DFT results

| formula | space group | case | functional | remark | result |
|---|---|---|---|---|---|
| antipolar o-ZrO2 (Pbca) with 6.25% of cation sites occupied by In and 6.25% by Nb | - | zero external stress, random alloy modelled by one Zr28In2Nb2O64 SQS | HSE06 on r2SCAN+rVV10 geometries | not checked against measurements | highest occupied energy level vs. that of the polar Pca2_1 polymorph, aligned on the anions -0.12 eV; E_CBM − E_CBM(polar Pca21 phase), aligned at the anions -0.08 eV |
| amorphous InGaZnO_x (In/Ga/Zn molar ratio 2/3/1) | - | O atom (bonded to 1 In and 3 Ga; 2.63 Å from the defect) at interstitial H (charge -1; as a hydroxyl; nearest metals Ga at 2.5 Å, In at 2.5 Å, Ga at 2.6 Å, Ga at 3.0 Å and Ga at 3.0 Å) | r2SCAN | not checked against measurements; a learned potential made the glass; it may ionize in a larger cell; metals trap two of the electrons, and in HSE06 such forms are almost never as stable as charge +1; without the cell's charged background, about 0.2 eV higher per unit of positive charge; with the core hole its sign may differ | initial-state oxygen 1s core-electron binding energy minus its mean value in the film without defects 0.64 eV; initial-state O 1s core-level binding energy shift relative to the same atom in the defect-free structure 0.01 eV |
| amorphous InGaZnO_x (In/Ga/Zn molar ratio 1/2/1) | - | O atom (bonded to 4 Zn; to 3 Zn without the defect; 2.99 Å from the defect) at an O vacancy holding one H (charge -1; as H on metal; the missing O was bonded to 1 In, 2 Ga and 1 Zn; nearest metals Zn at 1.8 Å, In at 2.2 Å, Ga at 2.4 Å, Ga at 3.1 Å and Zn at 3.4 Å) | r2SCAN | not checked against measurements; a learned potential made the glass; it may ionize in a larger cell; metals trap two of the electrons, and in HSE06 such forms are almost never as stable as charge +1; without the cell's charged background, about 0.2 eV higher per unit of positive charge; with the core hole its sign may differ | initial-state oxygen 1s core-electron binding energy minus its mean value in the film without defects -0.21 eV; initial-state O 1s core-level binding energy shift relative to the same atom in the defect-free structure 0.51 eV |
| SiHN(CH3)2* → N(CH3)2* + SiH* step on the Si-terminated ZrSi2(021) slab (bulk axes ordered c < a < b) | - | - | harmonic transition-state theory on optB88-vdW//rev-vdW-DF2 | the same calculation in rev-vdW-DF2 missed its lab check on barriers | log10 of the forward rate coefficient in s⁻¹ at 200 °C 8.7; log10 of the forward rate coefficient in s⁻¹ at 300 °C 9.3; log10 of the forward rate coefficient in s⁻¹ at 400 °C 9.7; log10(k_rev/s⁻¹) at 300 °C, per site at unit coverages 3.4 |
| amorphous InGaZnO4 capped with amorphous Al2O3 | - | O atom (bonded to 2 Al at 1.76 to 1.82 Å and 1 Ga at 1.96 Å; 0.9 Å into the amorphous Al2O3 from the interface) in a stack | HSE06 ΔSCF | atoms' shifts narrowly missed their lab check; one small model of the interface; the band offset between the layers probably has the wrong sign | O 1s binding energy shift relative to the average inside the amorphous InGaZnO4 -0.07 eV |
| wurtzite Al0.75Sc0.25N with Y on 16.7% of the cation sites | - | (0001) film at +2% biaxial strain, one quasi-random Al28Sc12Y8N48 cell, uniform polarization reversal through the layered hexagonal structure | r2SCAN+rVV10 | this method missed its lab check; real films switch at far lower fields | homogeneous-switching coercive field from the path's steepest slope, forward 15.4 MV/cm; intrinsic coercive field from the maximum slope of the switching path, backward 16.0 MV/cm |
| the reaction CH2CHCHCO* → CHCHCHCO* + H* on Ru(0001) | - | - | optB88-vdW//rev-vdW-DF2 | not checked against measurements | ΔE of reaction with adsorbates at infinite separation -0.22 eV |
| gas-phase ion-pair formation e⁻ + Nb(NtBu)Br → NbBr⁻ + NtBu⁺ (rearranged) + e⁻ | - | - | PBE0-D3(BJ)//ωB97X-D3(BJ) | not checked against measurements; a ground state's spin is unsure | thermochemical threshold at 0 K 9.99 eV |
| α-cristobalite SiO2(101) with 4.9 Q3 silanols (single Si-OH) per nm² | - | reaction O-H* + Mo(NMe2)4 → O-Mo(NMe2)3* + HNMe2 (first ligand exchange), in-plane supercell area 1.63 nm² | r2SCAN+rVV10 | a structure isn't fully relaxed | new Mo-O bond length in the product 2.03 Å |
| bare Cu(111) surface | - | tetrakis(tert-butoxo)hafnium adsorbed on a full inhibitor layer of acetylacetone (enol) (bound by Hacac → C5H7O2* + ½ H2; 2.7 per nm²), 1.48 nm² supercell, gas pressure 10 Pa | transition-state theory on r2SCAN+rVV10 | not checked against measurements; the inhibitors move aside, over an unknown barrier; with estimated vibrations | log10 θ_mol,eq (fractional, non-reactive) at 250 °C -10.6 |
| SiClF adsorbate on the silicon-terminated (111) face of TiSi2 in the C54 structure | - | - | optB88-vdW//rev-vdW-DF2 | the same calculation in rev-vdW-DF2 missed its lab check | formation energy referenced to gas-phase HF, SiH4, HCl and H2 -2.47 eV |
| gas-phase dissociative ionization e⁻ + Me2NNH2 → (CH3)2NNH⁺ + H + 2 e⁻ | - | parent molecule: 1,1-dimethylhydrazine | ωB97M-V//ωB97X-D3(BJ) | - | thermochemical threshold at 0 K 9.89 eV |
| amorphous In2O3 | - | O atom (neighbours In at 2.08 Å (which has 5 O), In at 2.12 Å (6 O), In at 2.14 Å (6 O)), defect-free, quenched sample 2, 1 eV broadening, energy scale calibrated to ZnO's measured peak | r2SCAN with half a core hole | such values missed their lab check; a learned potential made the glass | O K-edge absorption onset at a cross section of 0.25 Mb 530.96 eV; O K-edge XAS centroid (528–548 eV) 538.10 eV; location of the 1st of 4 maxima in the O K-edge absorption cross-section 533.7 eV; energy position of oxygen K-edge XANES peak 2 of 4 537.7 eV; energy of the 3rd of 4 peaks in the O K-edge XAS spectrum 540.9 eV; location of the 4th of 4 maxima in the O K-edge absorption cross-section 547.2 eV |
| H-passivated Si(100)-2×1 with each dimer atom bonded to one H | - | reaction Si-H* + MoO2Br2 → Si-(MoO2Br2·H)*, 1.18 nm² supercell, gas pressure 10 Pa | transition-state theory on rev-vdW-DF2//r2SCAN+rVV10 | this method missed its lab check on sticking probabilities; the product can fall back, so it assumes a further step that takes 1 s; with estimated vibrations | log10(r_net / s⁻¹) per site at 150 °C, competing reactions neglected -7.8; log10(r_net / s⁻¹) per site at 250 °C, competing reactions neglected -9.0; log10(r_net / s⁻¹) per site at 350 °C, competing reactions neglected -9.7; log10(r_net / s⁻¹) per site at 450 °C, competing reactions neglected -10.3 |
| reaction Al(CH3CH(CH2)CH3)(CH3)* → Al(CH3CH(CH2)CH3)* + CH3* on Al-terminated γ-TiAl(110) | - | - | harmonic transition-state theory on optB88-vdW//rev-vdW-DF2 | the same calculation in rev-vdW-DF2 missed its lab check on barriers | log10 of the forward rate coefficient in s⁻¹ at 200 °C 11.8; log10 of the forward rate coefficient in s⁻¹ at 300 °C 11.9; log10 of the forward rate coefficient in s⁻¹ at 400 °C 12.0; log10(k_rev/s⁻¹) at 300 °C, per site at unit coverages 10.3 |
| B1/fcc heterointerface with TiN(001) ∥ Al(111) | - | bottom-up, matched 10:12 in-plane cells, ≤ 3% lattice strain, aligned close-packed directions | PBEsol | the same calculation in r2SCAN missed its lab check; an idealized interface | adhesion work W_a of Al on underlying TiN 1.21 J/m^2 |
| Ge_Si defect 4.9 Å beneath the Ni/Si-terminated (111) surface of NiSi | - | shortest axis b, longest axis c | BEEF-vdW on rescaled rev-vdW-DF2 geometries | the same calculation in rev-vdW-DF2 missed its lab check on pure metals | substitution energy of Ge for Si relative to bulk Ge and bulk Si 0.49 eV |
| h-boron nitride | P6_3/mmc, hexagonal | interstitial Co | HSE06 | a lower state may be missing; a charge may not be stable; this method missed its lab check | most positive stable charge state 2 e |
| alpha-silicon nitride | - | B atom occupying a N lattice site, site 2a, first coordination shell 3 × Si, average site–Si distance 1.73 Å | r2SCAN with HSE06 band edges | a charge may not be stable; the carriers may be the host's own; the host's gap may be too narrow | charge-state transition level (2+/+) referenced to the VBM 0.13 eV; charge-state transition level (2+/+) under the CBM 6.00 eV |
| LiAg2Al intermetallic | Fm-3m, cubic | relaxed using the r2SCAN functional | HSE06 + Boltzmann transport with a constant mean free path | not checked against measurements | transverse Lorentz-force magnetoresistance Δρ/ρ (mean over three axes, B × MFP = 100 T nm) 0.56 %; transverse Lorentz-force magnetoresistance Δρ/ρ (mean over three axes, B × MFP = 1000 T nm) 18 %; ordinary (orbital) longitudinal magnetoresistance averaged over three axes at a field–mean-free-path product of 100 T nm 0.20 %; ordinary (orbital) longitudinal magnetoresistance averaged over three axes at a field–mean-free-path product of 1000 T nm 8.1 % |
| gas-phase ion-pair process e⁻ + SiH3(CF3) → SiH3⁺ + CF3⁻ + e⁻ | - | - | PBE0-D3(BJ)//ωB97X-D3(BJ) | not checked against measurements | thermochemical threshold at 0 K 10.13 eV |
| H-adsorbed Al(111) (θ = 1.2 H/nm², initially adsorbate-free surface) | - | 0.83 nm² slab cell | r2SCAN+rVV10 | from a provisional projection | ICOHP_avg(H–Al) for fcc-hollow H adatoms each bound to 3 Al -2.00 eV; mean ICOBI bond order of the H–Al bonds of an fcc-site H adatom bonded to 3 Al 0.26 |
| interstitial O2 molecule in amorphous In-Ga-Zn oxide (In:Ga:Zn = 1:4:1) | - | void-adjacent site whose q = 0 configuration is triplet O2 with neither O metal-bound | DD-PBE0 | a learned potential made the glass; not checked against measurements, and a related check on crystals missed; one site in one model | effective correlation energy U_eff -0.39 eV |
| isolated GaN(100) slab of 5 cation planes built from the B1 (Fm-3m) phase | - | unpassivated | one-shot HSE06 on r2SCAN+rVV10 orbitals and geometries | this method missed its lab check; the k-mesh can miss a band edge | ionisation potential from the bulk valence band maximum averaged over the two faces 5.34 eV |
| 2H-molybdenum disulphide | - | pair made of a N atom occupying a S lattice site and a P atom occupying a S lattice site, 2H polytype, at the measured lattice, charge 0, atom: P with 1 N at 2.02 Å and 3 Mo at 2.42 Å, part of the defect | r2SCAN ΔSCF | such values missed their lab check, which had only other elements | P 2p XPS chemical shift vs. P on the S site (q = -1) 1.72 eV; P 2p BE shift due to initial-state effects, relative to the P-on-S defect at q = -1 1.66 eV; final-state contribution to the P 2p core-level shift relative to P on the S site in charge state -1 0.06 eV |
| BHCl2* on Rh(211) | - | - | RPBE//rev-vdW-DF2 | the same calculation in rev-vdW-DF2 missed its lab check; some starts fell apart, so it may be short-lived | adsorption energy, with more negative values meaning stronger binding -1.10 eV; formation energy E_f with respect to gaseous HCl, BH3 and H2 -2.72 eV |
| Hf dopant on the Zr site at the 180° (100) domain wall in orthorhombic Pca2_1 ZrO2 | - | tetragonal mode in phase across the wall, in-register polar layers, 0 charge state, defect position (0, 0, 0) in nonpolar parent cell units, one defect every 51 Å² of wall | r2SCAN+rVV10 | not checked against measurements; the fixed cell favours places midway through a step | defect binding energy at the domain wall, where positive values favour binding -0.001 eV |
| isolated neutral Ir–Tl atom pair | - | spin-polarized (unrestricted), lowest state found | scalar-relativistic CCSD(T) | less sure, as one determinant describes the pair poorly; unlike r2SCAN's | N↑ − N↓ at 1.8 Å separation 0.00 |
| monoclinic hafnia | P2_1/c, monoclinic | Ni atom occupying a Hf lattice site, N↑ − N↓ equivalent to 1 μB at q = +1 and 2 μB at q = 0 | HISS | the same atoms are lower as another defect; the spin is unsure; such values missed their lab check | reorganization energy in charge state +1, from the optimized geometry of charge state 0 1.12 eV; Huang–Rhys factor S for relaxation in charge state +1 from the geometry of charge state 0 22; 1D effective phonon energy ħΩ, charge +1, +1/0 CCD 44 meV; reorganization energy in charge state 0, from the optimized geometry of charge state +1 1.35 eV; Huang–Rhys factor S for relaxation in charge state 0 from the geometry of charge state +1 30; 1D effective phonon energy ħΩ, charge 0, +1/0 CCD 40 meV |
| Si(OH)3-NH2 + HF reaction in water (Si–N bond breaking, silicon nitride cluster model) | - | 3 additional explicit water molecules, 1 M etchant, associative mechanism | r2SCAN-D4/SMD//B3LYP-D4 | this method missed its lab check; ωB97M-V's Si-N barriers are far below those from measured etch rates | overall free-energy barrier ΔG‡ (25 °C, largest climb from the reactants or any earlier minimum) 17.7 kJ/mol; decadic logarithm of the Eyring–Polanyi rate per bond in s⁻¹ at 25 °C with etchant at 1 mol dm⁻³ 9.7 |
| a-In-Zn-O (cation ratio In:Zn = 1:1) | - | In atom (neighbours O at 2.06, 2.08 and 2.23 Å; nearest metal In at 3.13 Å; 1.88 Å from the defect) with the most spin in its sphere at an O vacancy (charge +1; the missing O was bonded to 3 In; nearest metals In at 1.9 Å, In at 2.1 Å, In at 2.7 Å, Zn at 3.0 Å and Zn at 3.3 Å) | r2SCAN | a learned potential made the glass; this form is never the stable one in HSE06 | s-orbital spin population in the atom's PAW sphere 0.065 electrons; α minus β p-electron population in the atom's PAW sphere 0.069 electrons; d-projected spin population within the atomic PAW sphere 0.005 electrons |
| reaction MoH2Cp2* → MoHCp2* + H* on Mo/N-terminated β-Mo2N(001) | - | - | optB88-vdW//rev-vdW-DF2 | the same calculation in rev-vdW-DF2 missed its lab check; it probably has a faster way to split | forward barrier E_a,fwd, referenced to the adsorbed reactant 0.46 eV; E_TS − E(gas-phase reactant) -3.35 eV |